Calculated properties

Ni5Pd4 (I4/mmm, no. 139) | PET-OMat-S (machine-learned potential) | V/N: 12.9 Å3/atom